Computed values

Crystal, System, Method, Remark, "ε(0/-1) − E_VBM, ZnO [eV]", "EC − Et (0/-1, ZnO) [eV]", Defect level (0/-1) above EV of a-Al2O3 [eV], Trap level (0/-1) below EC of a-Al2O3 [eV]
interstitial H near the interface of amorphous Al2O3 on ZnO(11-20), "2.3 Å into the ZnO layer from interface 1, coordination 1 O (q = +1) and 2 Zn (q = -1)", HSE06 hybrid DFT, one site in one model; a metastable level; this method missed its lab check, 1.54, 0.98, 1.28, 4.16